compound & case & theory & remark & isotropic hyperfine parameter a for In-115 [MHz] & principal hyperfine parameter Aii of ¹¹⁵In (smallest in magnitude) [MHz] & principal ¹¹⁵In hyperfine coupling constant of intermediate magnitude [MHz] & ¹¹⁵In hyperfine coupling tensor principal component (largest in magnitude) [MHz] \\
\hline
InGaZnO4 (amorphous) & In atom (neighbours O at 2.05, 2.12, 2.14 and 2.22 Å; nearest metal Zn at 3.01 Å; 1.94 Å from the defect) with the most spin in its sphere at an O vacancy (charge +1; the missing O was bonded to 3 In; nearest metals In at 1.9 Å, In at 2.0 Å, In at 2.2 Å, Zn at 3.1 Å and In at 3.2 Å) & r2SCAN & not checked against measurements; a learned potential made the glass; it may ionize in a larger cell; this method's Ga and In couplings were 30 to 70% too small in two measured radicals; the isotropic part lacks core polarization; this form is never the stable one in HSE06 & 2851 & 2786 & 2791 & 2977 \\